Computed values

- HfO2 (hafnia) (C2/m): r2SCAN formation energy -3.8 eV per atom; vs experiment: HfO2 (phase not stated): formation enthalpy = -271.5 kcal/mol (298 K)